DFT results

Calculations on Si substituting for Al at the Σ3 (112)[1-10] symmetric tilt grain boundary in RuAl with the CsCl structure (area per solute atom of 0.87 nm²) with RPBE (remark: not checked against measurements) yield a minimum segregation energy over all sites, relative to a substitutional site in bulk RuAl (negative if bound) of 0.07 eV.
Calculations on Cu substituting for Ru at the metastable form of the coincidence interface of RuAl(110) with O-terminated α-quartz SiO2(0001) (one solute atom per 1.26 nm², matched at 10:6 surface cells, rotated by 0°, SiO2 strained by 1.1% and -1%) with DFT (PBEsol) (remark: not checked against measurements; an idealized interface, with no sites tried inside the SiO2; the partner has distorted; the clean interface may be only metastable; the interface was relaxed in a higher electronic state; the solute relaxes over 1 Å off that site) yield a minimum segregation energy over all sites, relative to a substitutional site in bulk RuAl (negative if bound) of -1.25 eV.
Calculations on P substituting for Ru at the RuAl(110)/Si-terminated 3C-SiC(111) coincidence interface (Γ = 1/1.64 atoms/nm², 13:20 interface supercell, twisted by 16.1°, SiC lattice strained 0.8% and -1.3%) with DFT (r2SCAN) (remark: not checked against measurements; an idealized interface, with no sites tried inside the SiC; the host has moments that may be an artifact) yield a minimum segregation energy over all sites, relative to a substitutional site in bulk RuAl (negative if bound) of -1.01 eV.
With RPBE, we obtain for S substituting for Ru at the coincidence interface of RuAl(110) with Ti-terminated TiN(111) (Γ = 1/1.64 atoms/nm², 13:21 interface supercell, twisted by 11.3°, TiN lattice strained 1.7% and -1.2%) (remark: not checked against measurements; an idealized interface, with no sites tried inside the TiN) a minimum segregation energy over all sites, relative to a substitutional site in bulk RuAl (negative if bound) of -1.36 eV.